DFT results

Mg2Zn2S3Se [C2/m]
functional: SevenNet-0 (machine-learned potential)
volume: 17.9 Å³ per atom

LiSr2AgP2 [P-6m2]
functional: SevenNet-0 (machine-learned potential)
shear modulus (Hill average): 21.68 GPa
Young's modulus (Hill average): 56.88 GPa
elastic constant C11: 97.53 GPa
elastic constant C12: 47.62 GPa
elastic constant C13: 30.23 GPa
elastic constant C33: 61.15 GPa

L10 AuCu, uniaxial [110] strain of +1.6%
functional: r²SCAN
density of states within about 0.2 eV of the Fermi level: 0.287 states/eV per atom
energy relative to the unstrained cell: 0.517 meV/atom
uniaxial stress, positive in tension: -0.080 GPa

rock-salt SrO [Fm-3m]
functional: TASK
mean electron effective mass: 0.53 electron masses
lab value: electron mass 0.77 m_e (polaron, Hall mobility)

Au2WS4 [I-42m]
functional: r2SCAN+rVV10
lowest optical phonon at the zone centre (negative if imaginary): 34.75 cm⁻¹

HfTiMo2Si8 [P2]
functional: SevenNet-0 (machine-learned potential)
shear modulus (Hill average): 52.78 GPa
Young's modulus (Hill average): 144.0 GPa
Poisson's ratio (Hill average): 0.364
longitudinal speed of sound in a polycrystal: 6.328 km/s
transverse speed of sound in a polycrystal: 2.927 km/s
elastic Debye temperature: 403.1 K

MgMnRhPt [F-43m]
functional: r2SCAN+rVV10
formation energy: -0.65 eV per atom

MgCd5Se3Te3 [Pm]
functional: HSE
calculated band gap: 1.32 eV

CrAuPd6 [P4/mmm]
functional: DFT-LDA
remark: not the ground state
density of states within about 0.2 eV of the Fermi level: 1.410 states/eV per atom
spin polarisation near the Fermi level: 40.17 %
largest spin moment on one atom: 2.332 μB

Hf2Zr2TiO10 [R3m]
functional: PBEsol+DMFT
largest lasting moment of a d shell in the paramagnet: 0.000 μB
largest instantaneous moment of a d shell: 1.141 μB

Ti5Co4Al [P4/mmm], -3% biaxial strain parallel to (110), zero out-of-plane strain
functional: WC
remark: doubtful
net magnetic moment: 0.20 μB per atom

ZrRh6Al [P4/mmm], (001) biaxial strain, ε = -2%
functional: GGA-PBEsol
density of states within about 0.2 eV of the Fermi level: 0.824 states/eV per atom
energy relative to the unstrained cell: 11.01 meV/atom
mean in-plane stress, positive in tension: -6.178 GPa